Within LAK on r2SCAN geometries, an H atom (neighbours Ga at 1.55 Å (which has 4 O); nearest O at 2.57 and 2.61 Å) at interstitial H (charge -1; as H on metal; nearest metals Ga at 1.5 Å, Zn at 2.7 Å, Ga at 2.8 Å, Ga at 3.0 Å and In at 3.0 Å) in low-density amorphous InGaZnO$_4$ (5.24 g/cm³) (remark: such values missed their lab check, which had only other elements; a learned potential made the glass; usually not the lowest form at this charge) is found to have a quadrupole coupling C_Q of ²H of 0.078 MHz and a field-gradient asymmetry η of 0.09.

the short-circuited Pt/PbTiO$_3$/Pt heterostructure (tetragonal P4mm film, all layers (001)-oriented) (17 cation planes thick, ending in TiO2, fcc Pt strained to fit the film, abrupt single-domain model, with Hf in place of all the outermost cations at its top interface, polarized away from the top interface, planes counted from the interface that the polarization points away from) was studied in r2SCAN+rVV10 (remark: not checked against measurements), where its density of states at the Fermi level in cation plane 1 equals 0.029 per eV per cation, its density of states at the Fermi level in cation plane 2 equals 0.0039 per eV per cation, its density of states at the Fermi level in cation plane 3 equals 0.0014 per eV per cation, its density of states at the Fermi level in cation plane 4 equals 7.3e-05 per eV per cation, its density of states at the Fermi level in cation plane 5 equals 2e-05 per eV per cation and its density of states at the Fermi level in cation plane 6 equals 2.4e-06 per eV per cation.

Within PBEsol, Si-substituted wurtzite Al$_{0.75}$Sc$_{0.25}$N (cation-site fraction 12.5%) with compensating cation vacancies (cation-site fraction 4.17%) (σ = 0, single SQS configuration, Al$_{28}$Sc$_{12}$Si$_6$N$_{48}$) (remark: not checked against measurements) is found to have a lattice constant a of 3.229 Å and a lattice constant c of 4.906 Å.

Within PBEsol ΔSCF on r2SCAN+rVV10 geometries, a C atom (in C10H9Ru; bonded to H, 2 C and Ru; one of 8 alike) of the adsorbed product of the step RuCp2 → C10H9Ru* + H* (RuCp2 dissociates at a C-H bond of a ring) on Ru(0001) surface with a 1/4 ML p(2×2) oxygen adlayer in hcp hollow sites (surface concentration Γ = 0.99 nm⁻²) (remark: its lab check passed, but had no case like this; the product may have lower forms; the hole is probably overscreened in this small cell; a charge-transfer final state, so the main line may lie higher) is found to have a core-level C 1s binding energy (from the Fermi level, calibrated to one measured line) of 284.83 eV.

Within ωB97M-V/C-PCM//B3LYP-D4 with no outer waters, the aqueous half-reaction [MnO4]⁻ + H⁺ + e⁻ ⇌ [MnO3(OH)]⁻ (remark: the same calculation in ωB97M-V/SMD missed its lab check) is found to have a standard reduction potential vs SHE of 1.62 V.

Within ωB97M-V/SMD//B3LYP-D4, the intermediate in the aqueous cleavage of the Si-O bond of SiF3-OSO2OH (a cluster model of SiO2 in sulfuric acid) by HF with H3O⁺ (3 further explicit waters, etchant at 1 mol/L, its parts already together, associative path; at this point: adduct) is found to have a Si-O Wiberg bond order (bond to the leaving group) of 0.61, an intrinsic atomic orbital charge on the central Si of 2.06 e and an intrinsic atomic orbital charge on the leaving O of -0.94 e.

Within PBE0-D3(BJ), the gas-phase reaction Si(iBu)Cl3 → SiCl3 + iBu is found to have a bond dissociation enthalpy at 298 K of 364.1 kJ/mol and a reaction entropy at 298 K and 1 bar of 194 J/(mol K).

oxygen vacancy (V_O) close to the interface between amorphous Al$_2$O$_3$ and amorphous SiO$_2$ (at a depth of 4.5 Å in amorphous SiO$_2$ from interface 2, 2-fold coordinated by Si, E$_F$ = E$_{VBM}$ of a-Al$_2$O$_3$, relative to molecular O$_2$) was studied in r2SCAN (remark: one site in one model; not checked against measurements), where its formation energy (charge +1) equals 3.54 eV and its formation energy (charge 0) equals 5.75 eV.

Within DD-r2SCAN, F$_{O}$-N$_{O}$ in tetragonal GeO$_2$ (minimum-energy configuration at every charge state) (remark: not checked against measurements) is found to have a relaxation volume (charge 0) of 3.4 Å³, a slope of the formation energy with tensile biaxial strain in the (001) plane (charge 0) of -73 meV/% and a slope of the formation energy with tensile strain under uniaxial stress along [100] (charge 0) of -19 meV/%.

Within r2SCAN, O bound to the Si vacancy in Ti$_5$Si$_3$ (P6$_3$/mcm, no. 193) (O coordinated by 3 Ti, vacancy formation energy included, O from H$_2$O releasing H$_2$, removed Si referenced to elemental Si) (remark: not checked against measurements; a site further from the vacancy may bind it more) is found to have a solution energy (without zero-point energy) of 1.61 eV and a solution energy (with zero-point energy) of 1.37 eV.

Within rev-vdW-DF2, the SiH$_2$N(CH$_3$)$_2$_ads → SiHN(CH$_3$)$_2$_ads + H_ads step on the Ru/Si-terminated surface of CsCl-type RuSi(110) (remark: not checked against measurements) is found to have a reaction energy (each species adsorbed separately) of 0.17 eV.

An In atom (with a share of the trapped electrons; neighbours O at 2.17, 2.20, 2.34 and 2.45 Å; nearest metal Zn at 2.68 Å; 2.53 Å from the defect) at interstitial H (charge -1; as a hydroxyl; nearest metals Zn at 2.5 Å, Zn at 2.5 Å, In at 2.5 Å, Zn at 2.6 Å and Zn at 2.8 Å) in a-In-Zn-O (cation ratio In:Zn = 1:2) was studied in r2SCAN ΔSCF (remark: not checked against measurements; a learned potential made the glass; metals trap two of the electrons, and in HSE06 such forms are almost never as stable as charge +1; without the cell's charged background, about 0.2 eV higher per unit of positive charge), where its core-level In 3d binding-energy shift (relative to its element's mean in the defect-free film) equals 0.06 eV.

Within harmonic transition-state theory on RPBE//rev-vdW-DF2, the reaction AlH3I* → AlH3* + I* on Al-terminated Al3Ti(110) is found to have a log10 of the forward rate constant in s⁻¹ (200 °C) of 9.8, a log10 of the forward rate constant in s⁻¹ (300 °C) of 10.3, a log10 of the forward rate constant in s⁻¹ (400 °C) of 10.6 and a log10 of the backward rate constant in s⁻¹ (300 °C, per site at unit coverages) of 9.5.

Within transition-state theory with Eckart tunneling on ωB97M-V//ωB97X-D3(BJ), RuOF$_4$ + HCl → RuOClF$_3$ + HF (gas-phase protonolysis) (remark: this method missed its lab check on rates; part of the path wasn't followed, so the barrier may be higher) is found to have a log10 of the rate constant in cm³ molecule⁻¹ s⁻¹ (100 °C, high-pressure limit) of -19.3, a log10 of the rate constant in cm³ molecule⁻¹ s⁻¹ (200 °C, high-pressure limit) of -18.0, a log10 of the rate constant in cm³ molecule⁻¹ s⁻¹ (300 °C, high-pressure limit) of -17.1 and a log10 of the rate constant in cm³ molecule⁻¹ s⁻¹ (400 °C, high-pressure limit) of -16.4.

Within DD-PBE0, oxygen interstitial (O_i) in amorphous In-Zn oxide with In:Zn = 5:1 (at a site where it rests at charge 0 as a peroxide ion, with O bonded to In at 2.31 Å, In at 2.36 Å, In at 2.42 Å, and O bonded to Zn at 2.06 Å, In at 2.20 Å, In at 2.39 Å, Fermi level at the conduction band minimum, against ½O2) (remark: a learned potential made the glass; not checked against measurements, and a related check on crystals missed; one site in one model) is found to have a formation energy (charge 0) of 0.45 eV and a formation energy (charge -2) of -0.73 eV.

the reaction cyclo[CCCHCHCHCHCHCH]* → CHCHCHCHCCCHCH* on Si-terminated IrSi(011) (axes b < a < c) was studied in harmonic transition-state theory on r2SCAN+rVV10//rev-vdW-DF2 (remark: the same calculation in rev-vdW-DF2 missed its lab check on barriers), where its log10 of the forward rate constant in s⁻¹ (200 °C) equals -1.3, its log10 of the forward rate constant in s⁻¹ (300 °C) equals 1.3, its log10 of the forward rate constant in s⁻¹ (400 °C) equals 3.2 and its log10 of the backward rate constant in s⁻¹ (300 °C) equals -4.7.